First-principles data

With DFT-PBEsol, we obtain for Pb7SSe4Te2 (R-3m) (+1.6% uniaxial strain along [11-20], other dimensions held) (remark: doubtful) a direction-averaged hole mass mh (harmonic mean) of 0.111 m_e.

With PBEsol+D3, we obtain for MgLi2PbS4 (I-42m) a direction-averaged hole mass mh (harmonic mean) of 0.611 m_e.

With DFT-PBEsol, we obtain for In3Ga4AlP8 (Pm) a direction-averaged hole mass mh (harmonic mean) of 0.247 m_e and a median photon energy of the optical transitions of 4.120 eV.

Calculations on C5H4O3 (P2_1/c) (at 2 GPa) with r²SCAN+D4 yield a direction-averaged hole mass mh (harmonic mean) of 6.705 m_e.

With GFN1-xTB (tight binding), we obtain for cubic boron arsenide a direction-averaged hole mass mh (harmonic mean) of 0.201 m_e.

With r²SCAN+SOC, we obtain for CsLi2Cl3 (P-4m2) (on the lattice of CsLi2Br3) (remark: doubtful) a direction-averaged hole mass mh (harmonic mean) of 2.928 m_e.

Calculations on CoRh3Sb4S4 (R3) (on the lattice of CoRh3As4S4) with TASK yield a direction-averaged hole mass mh (harmonic mean) of 0.365 m_e.

With SCC-DFTB+LJ (tight binding), we obtain for C22H12S2 (P2_1) (+3% shear strain between [010] and [100]) (remark: doubtful: the cells may differ in a second way, such as a distortion that only some of them made, so their differences needn't come from the stated change) a direction-averaged hole mass mh (harmonic mean) of 3.374 m_e.

Calculations on Sr3Ta2O8 (R-3m) (+2% uniaxial strain along [1-100]) with DFT-PBEsol (remark: doubtful: the cells may differ in a second way, such as a distortion that only some of them made, so their differences needn't come from the stated change) yield a direction-averaged hole mass mh (harmonic mean) of 2.569 m_e, an E_strain of -0.884 meV atom⁻¹ and an applied uniaxial stress (σ > 0 for tension) of 0.403 GPa.

Calculations on CIn4Cl6O (R3m) (at 1 GPa) with rMS-RPBEl (remark: doubtful) yield a direction-averaged hole mass mh (harmonic mean) of 1.133 m_e.

With rVV10, we obtain for C4Te6 (P2_1/c) (remark: doubtful) a direction-averaged hole mass mh (harmonic mean) of 0.996 m_e.

With DFT-r2SCAN, we obtain for Ba2MgN6C6O6 (R-3) (remark: doubtful) a direction-averaged hole mass mh (harmonic mean) of 4.521 m_e.

With DFT-r2SCAN, we obtain for CH6BF4N3 (R3m) (at 1 GPa) (remark: doubtful) a direction-averaged hole mass mh (harmonic mean) of 3.520 m_e.

With DFT-HSE06, we obtain for HgTlN3O6 (R3) (remark: doubtful) a direction-averaged hole mass mh (harmonic mean) of 1.342 m_e.

Calculations on PbAs2O6 (P-31m) (at 7.5 GPa) with GLLB-SC yield a direction-averaged hole mass mh (harmonic mean) of 0.669 m_e.

Calculations on Bi6TeO12 (R-3) with HLE16 yield a direction-averaged hole mass mh (harmonic mean) of 1.800 m_e.